DFT results

C16 Zr$_{2}$Fe (101) (10.4 Å thick layer) was studied in WC (remark: doubtful: it includes the strain energy of another functional's geometry), where its surface energy per unit area equals 2.15 J m⁻².
The (001) surface of ZrTi4N5 (space group I4/m) (4.3 Å film) was studied in PW91 (remark: doubtful: it includes the strain energy of another functional's geometry), where its surface energy per unit area equals 1.33 J m⁻².
Within optB86b-vdW, fcc Hf (110) (14.0 Å thick layer) (remark: doubtful: it includes the strain energy of another functional's geometry) is found to have a surface energy per unit area of 2.01 J m⁻².
Within SevenNet-0+D3(BJ) (machine-learned potential), cubic ZrOS (001) (11.4 Å thick layer) is found to have a surface energy per unit area of 1.66 J m⁻².
The (11-20) surface of Al5PAs3Sb (space group R3m) (8.1 Å film) was studied in PET-MAD-S 1.6 (machine-learned potential), where its surface energy per unit area equals 0.75 J m⁻².
L10 CoPt (110) (space group P4/mmm) (7.5 Å thick layer) was studied in PET-OMat-S (machine-learned potential), where its surface energy per unit area equals 2.18 J m⁻².
Within MACE-MPA-0+D3(BJ) (machine-learned potential), tetragonal rutile SnO$_{2}$ (100) (7.2 Å thick layer) is found to have a surface energy per unit area of 1.48 J m⁻².
Within PBE, KYS$_{2}$ (11$\bar{2}$0) (space group R$\bar{3}$m) (6.1 Å thick layer) is found to have a surface energy per unit area of 0.74 J m⁻².
Within PET-OMat-S (machine-learned potential), ZrGa$_{2}$ (010) (space group Cmmm) (19.5 Å thick layer) is found to have a surface energy per unit area of 1.18 J m⁻².
Within EAM (force field), hexagonal Laves phase ZrAl$_{2}$ (10$\bar{1}$0) (13.7 Å thick layer) is found to have a surface energy per unit area of 1.16 J m⁻².
Within PET-OMat-S (machine-learned potential), the (10-10) surface of Ni2P (space group P-62m) (15.1 Å film) is found to have a surface energy per unit area of 1.27 J m⁻².
The (010) surface of NaLiO8Cl2 (space group Amm2) (6.8 Å film) was studied in PET-OMat-S (machine-learned potential), where its surface energy per unit area equals 0.10 J m⁻².